Calculated properties

## Mg2InBi intermetallic (P21/m)
r2SCAN+rVV10 results
elastic stiffness C11: 57.6 GPa
elastic stiffness C12: 34.0 GPa
elastic stiffness C13: 25.5 GPa
elastic stiffness C22: 72.4 GPa
elastic stiffness C23: 36.9 GPa
elastic stiffness C33: 65.3 GPa